Computed values

Q: What does HSE06 with spin–orbit coupling give for p-type transport in SnAs₄Te₇ (space group #164)?
A: The Seebeck coefficient at 600 K (doping 1e+18 per cm³) is 44 μV/K and the Seebeck coefficient at 600 K (doping 1e+21 per cm³) is 21 μV/K.

Task: estimate the HSE06 with spin–orbit coupling result for p-type transport in tin sulfide SnS₂ (space group #227).
Answer: Seebeck coefficient at 600 K (doping 1e+18 per cm³) 813 μV/K, Seebeck coefficient at 600 K (doping 1e+19 per cm³) 615 μV/K, Seebeck coefficient at 600 K (doping 1e+20 per cm³) 417 μV/K and Seebeck coefficient at 600 K (doping 1e+21 per cm³) 221 μV/K

Q: What does r2SCAN with spin–orbit coupling give for p-type transport in Y-Nb-Pd-Sn compound YNbPd₂Sn₂ (space group #31) (remark: The undoped crystal's own electrons and holes change the coefficient by 10 μV/K or more up to 10¹⁹ per cm³ at 600 K and up to 10²⁰ at 900 K, and the second set's often at heavier doping and lower temperature too. Those values, of which some even have their sign reversed, hang on the gap, and on giving electrons and holes the same relaxation time. HSE06 gives these bands a gap of 0.54 eV)?
A: The Seebeck coefficient at 600 K (doping 1e+18 per cm³) is 17 μV/K.

Task: estimate the HSE06 with spin–orbit coupling result for p-type transport in rubidium lead chloride Rb₂PbCl₆ (space group #225).
Answer: Seebeck coefficient at 600 K (doping 1e+18 per cm³) 829 μV/K, Seebeck coefficient at 600 K (doping 1e+19 per cm³) 631 μV/K, Seebeck coefficient at 600 K (doping 1e+20 per cm³) 433 μV/K and Seebeck coefficient at 600 K (doping 1e+21 per cm³) 240 μV/K

Task: estimate the HSE06 with spin–orbit coupling result for p-type transport in strontium copper fluoride SrCu₂F₈ (space group #97) (remark: The holes are so heavy that they may hop rather than move in bands, which the calculation assumes).
Answer: Seebeck coefficient at 600 K (doping 1e+18 per cm³) 850 μV/K, Seebeck coefficient at 600 K (doping 1e+19 per cm³) 652 μV/K, Seebeck coefficient at 600 K (doping 1e+20 per cm³) 454 μV/K and Seebeck coefficient at 600 K (doping 1e+21 per cm³) 258 μV/K

Task: estimate the r2SCAN with spin–orbit coupling result for electrons in β-K2Te2 (space group P63/mmc) (remark: The undoped crystal's own electrons and holes change the coefficient by 10 μV/K or more up to 10¹⁸ per cm³ at 900 K, and the second set's often at heavier doping and lower temperature too. Those values hang on the gap, and on giving electrons and holes the same relaxation time. r2SCAN usually makes a gap too narrow. HSE06 gives these bands a gap of 1.19 eV).
Answer: Seebeck coefficient at 600 K (doping 1e+21 per cm³) -66 μV/K

Task: estimate the HSE06 with spin–orbit coupling result for p-type transport in potassium titanium fluoride K₂TiF₆ (space group #186) (remark: The holes are so heavy that they may hop rather than move in bands, which the calculation assumes).
Answer: Seebeck coefficient at 600 K (doping 1e+18 per cm³) 897 μV/K, Seebeck coefficient at 600 K (doping 1e+19 per cm³) 698 μV/K, Seebeck coefficient at 600 K (doping 1e+20 per cm³) 500 μV/K and Seebeck coefficient at 600 K (doping 1e+21 per cm³) 302 μV/K

Task: estimate the r2SCAN with spin–orbit coupling result for electron transport in SbTe (space group #164) (remark: The undoped crystal's own electrons and holes change the coefficient by 10 μV/K or more up to 10¹⁹ per cm³ at 300 K, up to 10²⁰ at 600 K and up to 10²⁰ at 900 K, and the second set's often at heavier doping and lower temperature too. Those values, of which some even have their sign reversed, hang on the overlap, and on giving electrons and holes the same relaxation time. r2SCAN can close a real gap. HSE06 gives these bands no gap).
Answer: Seebeck coefficient at 600 K (doping 1e+19 per cm³) 47 μV/K